| Crystal | Space group | Functional | Result |
|---|---|---|---|
| magnesium metasilicate (MgSiO3) | C2/m, No. 12 | PBE | directionally averaged hole effective mass (harmonic mean) 2.709 m₀ |
| In3AlO6 | Cm, No. 8 | PBE | calculated electronic band gap 1.18 eV |